Computed values

Formula  Symmetry  Functional  Remark  Magnetic moment per atom [μB per atom]
AgPtAuO2  Cmc21  r2SCAN meta-GGA  -  0.00
Al4TaNb3O16  Pm  r2SCAN meta-GGA  -  0.00
Rh2Sn6Ge  Pcca  r2SCAN meta-GGA  -  0.00
Ni2Se3  P63/mmc  r2SCAN+rVV10  the magnetic order is undecided  0.00
Th3CdAs2  Cmcm  r2SCAN+rVV10  -  0.00
In2V2Te5  P-6m2  r2SCAN+rVV10  the magnetic order is undecided  0.47
NiAu4S3  Pm  r2SCAN+rVV10  -  0.00
MnPdCl6  R-3  HSE06 hybrid DFT  -  0.00
CsCeSiSe4  P212121  r2SCAN+rVV10  the magnetic order is undecided  0.14
Pd2HgPb  Fm-3m  r2SCAN meta-GGA  -  0.00
Au2ZrOSe4  P63/mmc  r2SCAN+rVV10  -  0.00
S  P4/n  rev-vdW-DF2  -  0.00
Hf2VN4  Pnma  r2SCAN meta-GGA  the magnetic order is undecided  0.13
RbBaNbO4  Pnma  r2SCAN meta-GGA  -  0.00
Mn4N3  P21  r2SCAN meta-GGA  -  0.00
SrNi4Si  Cmcm  r2SCAN meta-GGA  -  0.00
Ca2Nb3W3O18  P-3m1  r2SCAN meta-GGA  the magnetic order is undecided  0.03
NbSn2Bi  Fmmm  r2SCAN+rVV10  -  0.00
Ba2Tc3O8  Cmmm  PBE0  -  0.00
SrCaAu2As2  P-62m  r2SCAN+rVV10  -  0.00
BeMnO2  Pca21  r2SCAN+U  -  0.00
antifluorite Na2O  -  r2SCAN meta-GGA  -  0.00
Sr3SnN  Pm-3m  r2SCAN+rVV10  the magnetic order is undecided  0.08
CsSr4YAs4  Pmn21  r2SCAN meta-GGA  -  0.00